Simulation summary

With HISS, we obtain for the fluorine-on-oxygen substitutional defect in InGaZnO₄ (amorphous) (at an O site originally bonded to Ga at 1.89 Å, Ga at 1.89 Å, In at 2.20 Å) (remark: a learned potential made the glass; not checked against measurements; one site in one model) an energy of reaction of ½F₂ with the oxygen vacancy of charge 0 to give a filled site of charge +1 (Fermi level at the bottom of the conduction band, negative if energetically favourable) of -4.77 eV and an energy of reaction of ½F₂ with the oxygen vacancy of charge +2 to give a filled site of charge +1 (Fermi level at the bottom of the conduction band, negative if energetically favourable) of -4.68 eV.